At the HISS level, CoNiCuAl2 in P3m1 shows a density of states within about 0.2 eV of the Fermi energy of 0.342 states/eV per atom, a Hill shear modulus of 54.28 GPa, a VRH Young's modulus of 145.2 GPa, a stiffness matrix element C11 of 234.8 GPa, a stiffness matrix element C12 of 122.8 GPa and a stiffness matrix element C13 of 86.26 GPa.